interstitial N at the asymmetric 70° grain boundary (10 -6 -4 1)/(8 -6 -2 -9) in hcp Ru, site ranked 3 of 130 from the most stable by a learned potential, 0.99 solute atoms per nm² by r2SCAN + Landauer transport (remark: this method missed its lab check on pure metals' clean boundaries) => ΔRA relative to the clean boundary 0.031 fΩ m², RA product 0.790 fΩ m², average electron reflection coefficient, incident from the (10 -6 -4 1) grain 52.6 %, average electron reflection coefficient, incident from the (8 -6 -2 -9) grain 58.3 %, area-normalised Landauer conductance, G/A 0.7022 ×10¹⁵ S/m²
Mg in the Σ11 (332) symmetric grain boundary with a [1-10] tilt axis in bcc Mo, substituting for Mo, 4.3 solute atoms per nm² by LAK + Landauer transport (remark: the same calculation in r2SCAN missed its lab check on pure metals' clean boundaries; the solute changed the boundary's structure; may not be converged) => ΔRA relative to the clean boundary -0.014 fΩ m², RA product 0.943 fΩ m², 1 − T̄ (T̄ = mean electron transmission probability) 52.2 %, area-normalised Landauer conductance, G/A 0.5531 ×10¹⁵ S/m²
C impurity in a Σ5(001) twist boundary of FCC Cu, interstitial, 1.56 solute atoms per nm² by PBEsol + Landauer transport (remark: the same calculation in r2SCAN missed its lab check on pure metals' clean boundaries; the solute changed the boundary's structure; may not be converged) => ΔRA relative to the clean boundary 0.083 fΩ m², RA product 0.244 fΩ m², 1 − T̄ (T̄ = mean electron transmission probability) 21.3 %, area-normalised Landauer conductance, G/A 0.8741 ×10¹⁵ S/m²
Sc solute at the Ir Σ5(210)[001] STGB (fcc), substituting for Ir, 3.03 solute atoms per nm² by r2SCAN + Landauer transport (remark: this method missed its lab check on pure metals' clean boundaries; may not be converged) => ΔRA relative to the clean boundary 0.175 fΩ m², RA product 0.630 fΩ m², 1 − T̄ (T̄ = mean electron transmission probability) 56.4 %, area-normalised Landauer conductance, G/A 0.8939 ×10¹⁵ S/m²
Si substituting for Al at the Σ3 (111)[1-10] symmetric tilt grain boundary in CsCl-type NiAl, 3.52 solute atoms per nm² by LAK + Landauer transport (remark: the same calculation in r2SCAN missed its lab check on pure metals' clean boundaries; may not be converged) => ΔRA relative to the clean boundary 0.083 fΩ m², RA product 0.801 fΩ m², 1 − T̄ (T̄ = mean electron transmission probability) 46.4 %, area-normalised Landauer conductance, G/A 0.5786 ×10¹⁵ S/m²
C impurity in a Σ5(001) twist boundary of FCC Rh, interstitial, 1.38 solute atoms per nm² by PBEsol + Landauer transport (remark: the same calculation in r2SCAN missed its lab check on pure metals' clean boundaries; may not be converged) => ΔRA relative to the clean boundary 0.024 fΩ m², RA product 0.445 fΩ m², 1 − T̄ (T̄ = mean electron transmission probability) 51.3 %, area-normalised Landauer conductance, G/A 1.153 ×10¹⁵ S/m²
B substituting for Si at the Σ3 (112)[1-10] symmetric tilt grain boundary in fluorite CoSi2, 0.96 solute atoms per nm² by PBEsol + Landauer transport (remark: the same calculation in r2SCAN missed its lab check on pure metals' clean boundaries; may not be converged) => ΔRA relative to the clean boundary 0.1 fΩ m², RA product 1.70 fΩ m², 1 − T̄ (T̄ = mean electron transmission probability) 58.1 %, area-normalised Landauer conductance, G/A 0.3421 ×10¹⁵ S/m²
substitutional S on the Ru site of the Σ9(221)[1-10] symmetric tilt grain boundary in CsCl-type RuAl, 1.25 solute atoms per nm² by PBEsol + Landauer transport (remark: the same calculation in r2SCAN missed its lab check on pure metals' clean boundaries; may not be converged) => ΔRA relative to the clean boundary 0.235 fΩ m², RA product 1.05 fΩ m², 1 − T̄ (T̄ = mean electron transmission probability) 59.2 %, area-normalised Landauer conductance, G/A 0.5618 ×10¹⁵ S/m²
C on the Si site at the (011) twin boundary in MnP-type NiSi, 1.51 solute atoms per nm² by r2SCAN + Landauer transport (remark: this method missed its lab check on pure metals' clean boundaries; may not be converged) => ΔRA relative to the clean boundary 0 fΩ m², RA product 1.84 fΩ m², 1 − T̄ (T̄ = mean electron transmission probability) 50.8 %, area-normalised Landauer conductance, G/A 0.2768 ×10¹⁵ S/m²
Ta substituting for Al at the Σ5 (210)[001] symmetric tilt grain boundary in L12 Al3Sc, 2.68 solute atoms per nm² by PBEsol + Landauer transport (remark: the same calculation in r2SCAN missed its lab check on pure metals' clean boundaries; may not be converged) => ΔRA relative to the clean boundary 1.17 fΩ m², RA product 2.65 fΩ m², 1 − T̄ (T̄ = mean electron transmission probability) 60.6 %, area-normalised Landauer conductance, G/A 0.2282 ×10¹⁵ S/m²